Calculated properties

ωB97M(2)//PBE0-D3(BJ) gives the gas-phase reaction GeF4(PMe3) → GeF4 + PMe3 (remark: not checked against measurements) a BDE_298 of 72.4 kJ/mol.
r2SCAN-D4//PBE0-D3(BJ) gives the gas-phase reaction SnBr → Sn + Br (remark: spin-orbit coupling is treated only roughly) a BDE_298 of 322.3 kJ/mol.